Computed values

orthorhombic Sc4Sb3Te (Cmmm) / Eliashberg theory (on r²SCAN's linear response, with PBEsol's spin-orbit correction) / thermodynamic critical field H_c at 0 K: 0 mT
monoclinic W4Nb (C2/m) / derived from Eliashberg theory (on r²SCAN's linear response, with PBEsol's spin-orbit correction) / thermodynamic critical field H_c at 0 K: 0 mT
ScHf2N3 (P-3m1) / derived from Eliashberg theory (on r²SCAN's linear response, with PBEsol's spin-orbit correction) / thermodynamic critical field H_c at 0 K: 39 mT
orthorhombic Ac4AsTe3 (Cmmm) / derived from Eliashberg theory (on r²SCAN's linear response, with PBEsol's spin-orbit correction) / thermodynamic critical field H_c at 0 K: 0 mT
1T-platinum ditelluride / derived from Eliashberg theory (on r²SCAN's linear response, with PBEsol's spin-orbit correction) / thermodynamic critical field H_c at 0 K: 0 mT
Sc5As4Te (Immm) / derived from Eliashberg theory (on r²SCAN's linear response, with PBEsol's spin-orbit correction) / thermodynamic critical field H_c at 0 K: 0 mT
A15 Nb3Te / derived from Eliashberg theory (on r²SCAN's linear response, with PBEsol's spin-orbit correction) / thermodynamic critical field H_c at 0 K: 39 mT